1. BaSi2O5 in C2/m: SevenNet-0+D3(BJ) (machine-learned potential) (remark: without LO-TO splitting) ω_max(Γ) 1006 cm^-1